First-principles data

[TPSS] NaSbF₆ (Fm3̄m, #225), uniaxially strained by +3% along [111], zero transverse strain: total energy per atom referenced to zero strain = -0.948 meV/atom, uniaxial tensile stress (negative in compression) = 0.786 GPa